r²SCAN run on Cu3Ir4Ga2 (P-3m1) finished: density = 15.36 g/cm³, mean distance to the nearest neighbour = 2.529 Å, lattice constant a = 4.201 Å, lattice constant c = 7.776 Å, mean distance from the Ga site to its 8 nearest neighbours = 2.558 Å
r²SCAN run on trigonal Ga₂C (P3̄m1) finished: density = 6.519 g/cm³, mean distance to the nearest neighbour = 2.137 Å, lattice constant a = 3.203 Å, lattice constant c = 4.342 Å, mean distance from the Ga site to its 3 nearest neighbours = 2.137 Å